Calculated properties

[r2SCAN0] trigonal Zn3CdMg2Te6 (space group No. 156): calculated minimum vertical band gap = 3.054 eV